First-principles data

Calculations on Co(CO)₃(NO)/m-HfO₂(-111) (clean surface) (molecularly adsorbed at 0.76 per nm²) with r2SCAN+rVV10 yield a shortest bond length between an O atom of the adsorbate and an Hf atom of the surface of 2.16 Å, a shortest bond length between an C atom of the adsorbate and an O atom of the surface of 1.33 Å, a maximum change in C–O bond length upon adsorption of 0.132 Å, a maximum change in Co–C bond length upon adsorption of 0.105 Å and a maximum change in N–O bond length upon adsorption of 0.066 Å.